DFT results

r2SCAN with HSE06 band edges run on MgNi on amorphous HfSiO4 (remark: a learned potential made the glass; doubtful) finished: p-SBH = 5.03 eV
r2SCAN with HSE06 band edges run on film of YZn on SiO2 (remark: a learned potential made the glass; doubtful) finished: p-SBH = 5.83 eV